Simulation summary

compound; symmetry; case; experiment; functional; calculated Eg [eV]
NbW3S3Se5; Pm, No. 6; under biaxial strain of +1.2% in the (001) plane; -; r2SCAN+rVV10; 0.0
BaLiTeF; P4/nmm, No. 129; ε_biax = -2.4% in the (110) plane, all other strains zero; -; PBE0@PBE; 4.0
BeZnSeTe; R3m, No. 160; -; -; PBE0@PBE; 2.7
orthorhombic SrRuO3; -; -; band gap 0 eV (a metal, no gap); DFT (r2SCAN); 0.0
LaIn2N3; P-3m1; P3m1 order with 33% unlike pairs; -; HSE06@PBE; 1.2
collapsed tetragonal CaFe2As2; -; under biaxial strain of -1.6% in the (110) plane; -; LDA (VWN); 0.0
WTe2; -; isolated sheet, biaxially strained in plane by +3%; -; revPBE; 0.7
Pt6AgIn; P4/mmm; +2% biaxial strain in the (110) plane; -; DFT-PBEsol; 0.0